Calculated properties

acid hydrolysis of the Si–O bond in the SiO$_2$ cluster model Si(OSiH$_3$)(OH)$_2$-OSiH$_3$ by aqueous H$_3$O⁺ (2 additional explicit water molecules, 1 M etchant, associative mechanism) was studied in DLPNO-CCSD(T)/CBS//B3LYP-D4 plus ωB97M-V/SMD solvation (remark: this method missed its lab check; probably too high, as the hydronium must stay beside the bond), where its Gibbs energy barrier at 25 °C (largest rise from the reactants or any minimum reached first) equals 87.9 kJ/mol and its log10 of the Eyring rate per bond in s⁻¹ (25 °C, 1 mol/L of etchant) equals -2.6.

An osmium substitutional on titanium (Os$_{\mathrm{Ti}}$) in TiSi$_2$ (Cmcm) was studied in RPBE on r2SCAN geometries (remark: not checked against measurements), where its solution energy (against bulk Os and bulk Ti) equals 2.60 eV.

An O atom (of a hydroxyl; neighbours Ga at 1.92 Å (which has 4 O), Zn at 2.11 Å (5 O), Zn at 2.19 Å (4 O); H at 0.987 Å; 0.99 Å from the defect) at interstitial H (charge -1; as a hydroxyl; nearest metals Ga at 2.5 Å, Zn at 2.6 Å, Zn at 2.6 Å, Zn at 2.9 Å and Ga at 2.9 Å) in amorphous In-Ga-Zn oxide (In:Ga:Zn = 1:1:4) was studied in HSE06 ΔSCF on r2SCAN geometries (remark: a learned potential made the glass; it may ionize in a larger cell; metals trap two of the electrons, and in HSE06 such forms are almost never as stable as charge +1; without the cell's charged background, about 0.2 eV higher per unit of positive charge), where its core-level O 1s binding-energy shift (relative to its element's mean in the defect-free film) equals 1.69 eV.

Within r2SCAN+rVV10, a single Cr adatom at a triangular-microfacet step edge (B step) on the (111) face of Cu (remark: this method missed its lab check on metal adatoms) is found to have an adsorption energy at the step's foot, from the free atom (negative if bound) of -3.024 eV.

ZrCl$_4$ on C-type (bixbyite) Y$_2$O$_3$(111) after fluorination to 9.3 F per square nanometre (molecular adsorption, coverage 0.52 nm⁻²) was studied in ωB97M-V//r2SCAN+rVV10 (remark: not checked against measurements; one of several forms of this termination), where its adsorption energy (negative if bound) equals -2.86 eV.

InAlP$_2$ (P-4m2) with 6.25% of the P sites occupied by Te (1.4×10²¹ cm⁻³) (ordered alloy phase, periodic dopants in the neutral charge state, undoped r2SCAN lattice vectors, spin-orbit effects omitted) was studied in DFT (r2SCAN) (remark: not checked against measurements; the sampled k-points may miss some valleys), where its Fermi level above the conduction band edge equals 0.382 eV.

AlH(CH$_3$)$_2$I* → Al(CH$_3$)$_2$I* + H* on Al/Cu-terminated η2-CuAl(001) (axes b < c < a) was studied in RPBE//rev-vdW-DF2 (remark: this method puts whole depositions too far uphill), where its reaction energy (each species adsorbed separately) equals 0.14 eV.

An O atom (bonded to 1 In and 2 Ga; 2.72 Å from the defect) at an O vacancy holding one H (charge -1; as H on metal; the missing O was bonded to 2 In and 1 Ga; nearest metals In at 1.9 Å, In at 2.1 Å, Ga at 2.4 Å, Ga at 3.3 Å and Ga at 3.4 Å) in a-In–Ga–Zn–O with cation ratio In:Ga:Zn = 3:2:1 was studied in DFT (r2SCAN) (remark: not checked against measurements; a learned potential made the glass; it may ionize in a larger cell; metals trap two of the electrons, and in HSE06 such forms are almost never as stable as charge +1; without the cell's charged background, about 0.2 eV higher per unit of positive charge; with the core hole its sign may differ), where its initial-state O 1s binding-energy shift (relative to its element's mean in the defect-free film) equals 0.24 eV and its initial-state O 1s binding-energy shift (relative to the same atom without the defect) equals -0.29 eV.

An O atom (bonded to 2 In and 1 Ga at 1.88 to 2.25 Å) in amorphous In-Ga-Zn oxide (In:Ga:Zn = 10:1:1) (defect-free, quenched sample 6) was studied in LAK on r2SCAN geometries (remark: such values missed their lab check; a learned potential made the glass), where its quadrupole coupling C_Q of ¹⁷O equals 4.27 MHz.

A Zn atom (bonded to 4 O; 3.11 Å from the defect) at an O vacancy holding one H (charge +1; as H on metal; the missing O was bonded to 4 Zn; nearest metals Zn at 1.9 Å, Zn at 2.0 Å, Zn at 2.1 Å, Zn at 3.1 Å and Zn at 3.1 Å) in amorphous oxide of In and Zn in the atomic ratio 1:5 was studied in DFT (r2SCAN) (remark: not checked against measurements; a learned potential made the glass; without the cell's charged background, about 0.2 eV higher per unit of positive charge; with the core hole its sign may differ), where its initial-state Zn 1s binding-energy shift (relative to its element's mean in the defect-free film) equals -0.34 eV and its initial-state Zn 1s binding-energy shift (relative to the same atom without the defect) equals -0.15 eV.

A loss peak (mostly the antisymmetric deformation of CH3 bonded to Si; the higher in wavenumber of 2 such) in the infrared difference spectrum (after less before, reacting groups only, field normal to the surface, 20 cm-1 line width) of the step O-SiMe3* + ZnEt2 → O-ZnEt* + SiMe3Et (earlier: SiMe3(NMe2) binds at O-H and loses NMe2 as HNMe2) on hydroxylated (101) face of α-cristobalite SiO$_2$ with 4.9 OH nm⁻² present as single silanols (simulation cell of 1.6 nm²) was studied in r2SCAN+rVV10 (remark: such values missed their lab check in r2SCAN+rVV10; the product may have lower forms), where its harmonic wavenumber equals 1467 cm-1.

Within hybrid DFT (HSE06), a zinc substitutional on titanium (Zn$_{\mathrm{Ti}}$) in rutile TiO$_2$ (P4$_2$/mnm) (charge -1, spin 1/2, about Cs symmetry, nucleus: O with 3 Ti at 1.93 to 2.00 Å, 2.72 Å from the atom with the most spin, mean of 2 alike) (remark: this charge is never the stable one) is found to have a principal ¹⁷O hyperfine value (smallest in size) of -2.17 MHz, a principal ¹⁷O hyperfine value (middle in size) of -2.42 MHz, a principal ¹⁷O hyperfine value (largest in size) of -18.5 MHz and a core-polarization part of the isotropic ¹⁷O hyperfine coupling of 4.42 MHz.

Within PBEsol + non-self-consistent spin-orbit coupling on rescaled r2SCAN geometries, a free-standing 0.48 nm diameter [0001] nanowire of NbSi2 (P6222) (8 atoms per repeat, as Nb3Si5, 300 K, current along the wire) (remark: not checked against measurements; partly reconstructed from the ideal cut; very sensitive to the Fermi level) is found to have a ballistic conductance of 1.03 G₀, a ballistic conductance per cross-sectional area of 0.450 ×10¹⁵ S/m², a ratio to the bulk's ballistic conductance per area of 1.28 and a ratio to the bulk's conductivity (at the same constant relaxation time) of 0.788.

cyclo[C(CH$_2$)CHCHCHCH] on D0₂₃ ZrAl$_3$(110) with Al termination was studied in r2SCAN+rVV10//rev-vdW-DF2 (remark: the same calculation in rev-vdW-DF2 missed its lab check), where its adsorption energy (negative if bound) equals -2.10 eV and its formation energy (against CH4(g) and H2(g)) equals 6.73 eV.

Within HSE06 on r2SCAN geometries, an O atom (bonded to 1 In, 1 Ga and 1 Zn; 3.23 Å from the defect) at interstitial H (charge +1; as a hydroxyl; nearest metals Ga at 2.5 Å, In at 2.6 Å, In at 2.6 Å, In at 2.9 Å and In at 3.1 Å) in a-In–Ga–Zn–O with cation ratio In:Ga:Zn = 5:1:3 (remark: such values missed their lab check; a learned potential made the glass) is found to have a quadrupole coupling C_Q of ¹⁷O of 5.39 MHz.

Within RPBE//rev-vdW-DF2, the reaction Hf(N(CH3)2)2Cp(NH)* → Hf(N(CH3)2)2(Cp)* + NH* on Hf/N-terminated HfN(100) (remark: the barrier may be far too high, as the path may not begin at the reactant's lowest pose; only an estimate, as no saddle converged) is found to have an activation barrier from the adsorbed reactant of 1.77 eV.